1. tungsten (space group Im3̄m, no. 229), adsorbed atomic N on the (110) surface, N bound to 3 terrace W midway between steps, N–N spacing 8.2 Å parallel to the steps, which run along [11̄1] between 11.6 Å terraces on non-reconstructed vicinal (5 4 1̄): DFT-PBEsol (remark: converged only to about 0.04 eV) change in the work function from the clean surface's 0.05 eV
2. copper (space group Fm3̄m, no. 225), solute Mg on the (111) surface, Mg adatom attached to the close-packed B-type step (triangular microfacet) of unreconstructed vicinal (332), terrace width 11.7 Å, one Mg per 7.6 Å of step: DFT-PBEsol (remark: converged only to about 0.04 eV) change in the work function from the clean surface's -0.42 eV